First-principles data

| compound | symmetry | case | theory | result |
|---|---|---|---|---|
| (10-10) Hf5MoN6 surface | P-62m | 9.2 Å film | DFT (PBEsol) | surface energy per unit area 2.76 J m⁻² |
| TiHf2NbO8 | Pmm2 | neutral O vacancy (site 5 of 8), 24-atom cell | DFT (PBEsol) | near-Fermi-level density of states (DOS, window half-width ≈ 0.4 eV) 0.214 states/eV per atom |
| (001) Pb2CdS3 surface | Immm | 12.1 Å film | DFT (r2SCAN) | theoretical energy band gap 1.54 eV |
| SrPb4Se4S | Immm | - | PET-OMat-S (machine-learned potential) | ΔHf -0.86 eV/atom |